| Formula | Space group | System | Method | Remark | Result |
|---|---|---|---|---|---|
| P diffusion into the Pt(111) surface | - | 2.1 P atoms/nm², from its most stable site on the surface to that up to 2.15 Å deep | r2SCAN+rVV10 on rescaled rev-vdW-DF2 geometries | not checked against measurements; the highest saddle may be that of a move along the surface | overall classical barrier height (ZPE excluded) 1.47 eV |
| single Mn adatom on monolayer MoSe2 | - | - | transition-state theory on r2SCAN+rVV10 | this method missed its lab check on barriers | per-path rate constant for hopping in the lowest-barrier direction at 25 °C 9.4e+08 s⁻¹; per-path rate constant for hopping in the lowest-barrier direction at 100 °C 5e+09 s⁻¹; per-path rate constant for hopping in the lowest-barrier direction at 250 °C 3.4e+10 s⁻¹; per-path rate constant for hopping in the lowest-barrier direction at 400 °C 1e+11 s⁻¹ |
| subsurface interstitial O under the Sc-terminated ScSi(010) surface | - | axes c < a < b, 1.7 O atoms/nm², most stable site 2.15 to 4.3 Å deep | RPBE on rescaled rev-vdW-DF2 geometries | the same calculation in rev-vdW-DF2 missed its lab check on pure metals; run without spin, though it may be magnetic | absorption energy (O referenced to gas-phase H2O − H2, negative = exothermic) -0.74 eV; ΔE vs. O(ads) 0.48 eV |
| N2H4 adsorbate on Rh(100) | - | - | RPBE//rev-vdW-DF2 | the same calculation in rev-vdW-DF2 missed its lab check | E_ads (negative if bound) -0.76 eV; ΔE_form (ref. NH3(g) and H2(g)) 1.26 eV |
| substitutional Al at the Ru site of the Σ5 (310)[001] symmetric tilt grain boundary in CsCl-type RuAl | - | substituting on the most compressed Ru site, one antisite atom per 0.84 nm² | r²SCAN | not checked against measurements | impurity segregation energy with respect to a substitutional lattice site in bulk RuAl (negative if bound) 1.06 eV |
| (100)-oriented MnO with a clean surface | - | reaction Mn* + SiCl4(g) → [1 Si in Mn's place, with 2 Cl adsorbed]* + MnCl2(g) at a top Mn atom (originally bonded to 5 O), 1.35 nm² cell | RPBE//r2SCAN+rVV10 | not checked against measurements | ΔE of the conversion reaction -1.80 eV |
| N diffusion along the coincidence interface of Cu(111) with N-terminated wurtzite AlN(000-1) | - | matched at 13:9 surface cells, rotated by 13.9°, AlN strained by -2.2% and -2.2% | RPBE | the same calculation in r2SCAN missed its lab check; an idealized interface; the cell's two interfaces act on each other across the thin layer | activation energy for migration of interstitial N along [-101] 0.54 eV; activation energy for migration of interstitial N along [1-21] 0.54 eV |
| monoclinic hafnium oxide | P21/c | sulfur–sulfur complex (S_O–S_O), charge +1, spin 1/2, on the O site with 3 Hf at a mean 2.08 Å and the O site with 3 Hf at a mean 2.08 Å, about C1 symmetry, nucleus: S with 3 Hf at 2.42 to 2.60 Å, 1 S at 2.54 Å and 4 O at 2.60 to 2.78 Å, part of the defect and with the most spin | HSE | this charge is never the stable one; the isotropic part lacks core polarization | ³³S Fermi contact hyperfine coupling 24.4 MHz; anisotropic ³³S hyperfine parameter b (A∥ = a + 2b) 54.0 MHz |